Calculated properties

Task: estimate the rev-vdW-DF2 result for COOH adsorbed on Ru(0001) precovered with 1.3 chd per nm² (1.59 nm² cell, chd: 1,3-cyclohexadiene) (remark: the search may have missed a lower arrangement of the layer).
Answer: total net Bader charge summed over the adsorbate atoms -0.48 e, adsorption-induced work function shift Δφ 0.22 eV and highest-frequency harmonic mode of the adsorbate 3509 cm^-1

Task: estimate the rev-vdW-DF2 result for the band of the umbrella of CH3 bonded to two Mo and Pt (mixed with the umbrella of CH3 bonded to Pt; 2 modes per cell) at the reacting site after the step Pt(MeCp)Me3 → Pt(MeCp)Me2* + Me* on Mo(110) (clean) (1.1 nm² per periodic cell) (remark: such values missed their lab check in r2SCAN+rVV10; other bonds also changed, which the equation doesn't show; the product may have lower forms).
Answer: harmonic vibrational frequency (intensity-weighted average) 1146 cm^-1

Q: What does r2SCAN+rVV10 give for a Si atom (in Cl5Si2; bonded to 3 Cl and Si) of reacted Si2Cl6 (split into Cl5FSi2 (with F from the slab, on Hf) and Cl (on Hf)) on F-terminated amorphous HfO₂ (6.7 F nm⁻²) (0.84 nm⁻² coverage) (remark: one small patch, and a learned potential made the glass; the surface is metastable, as it has a lower form; other products may be lower)?
A: The smallest bond length d(Si–Cl) is 2.02 Å, the largest bond length d(Si–Cl) is 2.04 Å, the d(Si–Si) is 2.34 Å and the height h above the top non-H atom of the adsorbate-free slab is 1.1 Å.

Q: What does DFT (PBEsol) give for the band of the symmetric C-H stretch of CH3 bonded to C (mixed with the symmetric C-H stretch of CH2 bonded to C and O; one mode per cell) at the reacting site after the step O-H* + SiMe3(OEt) → O-SiMe2(OEt)* + CH4 on amorphous SiO2 with 4.1 OH per nm² (1.5 nm² cell) (remark: not checked against measurements; one small patch, and a learned potential made the glass; the product may have lower forms)?
A: The out-of-plane IR intensity per cell is 3.8 km/mol.

Task: estimate the r2SCAN on r2SCAN+rVV10 geometries result for a C atom (bonded to 2 H, O and C) of intact adsorbed BuOH on hydroxyl-covered anatase TiO₂(001) with a terminal OH density of 4.7 × 10¹⁴ cm⁻² (0.78 nm⁻² coverage) (remark: the real surface's full reconstruction is left out).
Answer: ground-state q_Bader(C) 0.41 e, atoms-in-molecules (AIM) charge on C with the core vacancy present and its charge counted -0.57 e and extra electrons in the adsorbate's Bader volumes with the core hole relative to the ground state (overestimate of charge transfer) 0.13

Task: estimate the LAK on r2SCAN geometries result for an O atom (bonded to 3 In and 1 Ga; 3.51 Å from the defect) at an O vacancy with one H 3.2 Å away (charge -1; as H on metal; the missing O was bonded to 3 In and 1 Ga; the metals nearest to the vacant site are Ga at 1.7 Å, In at 1.8 Å, In at 2.5 Å, Ga at 3.6 Å and Ga at 3.7 Å) in amorphous In-Ga oxide (In:Ga = 1:1) (remark: such values missed their lab check; a learned potential made the glass; metals trap two of the electrons, and in HSE06 such forms are almost never as stable as charge +1; the sign means little, as η is near 1).
Answer: ¹⁷O NMR quadrupolar coupling parameter C_Q 1.53 MHz

Task: estimate the r2SCAN meta-GGA result for iridium monosilicide (IrSi) (#62) (MnP-type cell with c > a > b, [010] shear loading on (100), otherwise stress-free).
Answer: minimum phonon frequency over q-points commensurate with a small supercell at a shear strain of 12.2% (excluding acoustic modes at Γ, imaginary given as negative) 1.79 THz

Task: estimate the r2SCAN molecular dynamics result for the recoil ejection of F from the surface of initially bare cubic TaN(100), then modified (added F: 1.3 per nm²) (one trajectory with 6.29 eV imparted along the outward normal to the topmost atom, F, held to the surface by 1 F-Ta bond, 0.77 nm² surface cell at 0 K) (remark: the fragment may still share charge with the slab where its flight was stopped).
Answer: maximum force opposing ejection of the F atom 3.16 eV/Å, outward z-displacement of F at max. force 0.45 Å, angle between the flight direction and the surface normal as the F comes clear 1 deg, E∥ of F as it clears the surface 0.00 eV, substrate kinetic energy as the fluorine atom escapes from the surface 0.05 eV and greatest atomic displacement in the substrate at the instant the recoiling F escapes 0.22 Å

Q: What does DFT (PBEsol) give for an added P atom in CoSi2 (Fm-3m) (having taken the site of one Co, which it pushed off) (remark: not checked against measurements; a host atom left its site as it relaxed; probably only metastable against splitting into two defects)?
A: The formation energy relative to the most stable P site in the extreme Co-rich limit, where a native defect has zero formation energy is 1.23 eV, the formation energy relative to the most stable P site in the extreme Si-rich limit, where a native defect has zero formation energy is 1.20 eV and the defect formation energy relative to the lowest-energy P site, with chemical potentials halfway between their extremes is 1.02 eV.

Q: What does DD-PBE0 on HSE06 geometries give for Ir_Si in beta-silicon carbide (3C polytype, charge 0, spin 1/2, about Cs symmetry, nucleus: C with 3 Si at 1.87 to 1.91 Å and 1 Ir at 2.00 Å, 2.0 Å from the atom with the most spin) (remark: probably depends on the cell's size)?
A: The ¹³C isotropic hyperfine parameter a_iso is -0.09 MHz, the dipolar ¹³C hyperfine coupling constant T (A∥ = a_iso + 2T) is 5.19 MHz and the atomic spin population (Voronoi partitioning) is 0.054 electrons.

Task: estimate the HSE06 on r2SCAN geometries result for an O atom (bonded to 3 Ga; 2.55 Å from the defect) at an O vacancy holding one H (charge +1; as H on metal; the missing O was bonded to 1 In and 2 Ga; nearest metals Ga at 1.7 Å, In at 2.2 Å, Ga at 2.8 Å, Ga at 3.0 Å and Ga at 3.3 Å) in indium gallium oxide (amorphous, 1 In per 5 Ga) (remark: such values missed their lab check; a learned potential made the glass; includes a lasting rearrangement of the glass).
Answer: ¹⁷O NMR quadrupolar coupling parameter C_Q 4.72 MHz

Q: What does DFT (PBEsol) give for a single Co adatom on Al(111) under 1.5% of biaxial compression (remark: the same calculation in r2SCAN+rVV10 missed its lab check on metal adatoms; the adatom is metastable, as it's lower once it enters or rearranges the surface; functionals disagree on its spin)?
A: The adsorption energy referenced to the isolated gas-phase atom (negative if bound) is -4.114 eV.

Task: estimate the HSE06 hybrid DFT result for the Vac_Al-Hᵢ complex in theta-alumina (charge 0, spin 1, on the Al site with 4 O at a mean 1.77 Å, about C1 symmetry, nucleus: O with 2 Al at 1.90 Å, with the most spin).
Answer: site-projected net spin of p character (PAW sphere) 0.714 electrons

Q: What does r2SCAN+rVV10 give for the etch step *In + *OH + HF(g) → *In-F + H2O(g) (HF turning OH into H2O) on hydroxylated In₂O₃(111) (bixbyite) carrying 3.4 bridging OH groups per nm² (A_cell = 1.78 nm²) (remark: not checked against measurements)?
A: The reactant adsorption energy (negative if bound) is -1.05 eV, the reaction energy ΔEr (free reactants → free products) is -0.41 eV, the overall reaction energy at the best site identified (reactants and products both separated) is -0.41 eV and the reaction energy from separated reactants to adsorbed products is -1.33 eV.

Q: What does HSE06 hybrid DFT give for Rhᵢ in beta-silicon nitride (#176) (charge +2, spin 1/2, about Ci symmetry, nucleus: N with 3 Si at 1.78 to 1.80 Å and 1 Rh at 2.29 Å, 2.29 Å from the atom with the most spin, mean of 2 alike, the lower in isotropic coupling's size of 2 such)?
A: The ¹⁴N principal hyperfine coupling constant (smallest in magnitude) is 2.53 MHz, the ¹⁴N A-tensor eigenvalue of intermediate magnitude is 2.57 MHz, the largest-magnitude principal component of the nitrogen-14 hyperfine interaction is 4.10 MHz and the part of the ¹⁴N hyperfine constant a_iso due to core-electron spin polarization is -0.13 MHz.

Task: estimate the r2SCAN meta-GGA result for the As_N-B_Ga complex in wurtzite gallium nitride (#186) (charge +1, Cs symmetry, local vibrational mode: the highest of 7).
Answer: ω_harm 816 cm^-1, ω_harm (defect B: ¹¹B → ¹⁰B) 839 cm^-1 and harmonic vibrational frequency with one ¹⁴N atom 1.57 Å from the defect's B replaced by ¹⁵N 812 cm^-1